Calculated properties

Calculations on CuFeVO5 in C2/c with HSE yield a theoretical direct band gap of 2.97 eV.